Within r2SCAN+D3(BJ), a neutral gallium vacancy (V_{Ga}) (site 1 of 8) in Ga4 S1 Se3 in P3m1 (48-atom cell) is found to have an average outward displacement of the defect's nearest neighbors of -0.652 Å and a maximum host-atom displacement of 2.221 Å. The (110) surface of AlN (aluminium nitride) in F-43m (4.6 Å film) was studied in r2SCAN, where its surface energy γ equals 2.61 J m⁻².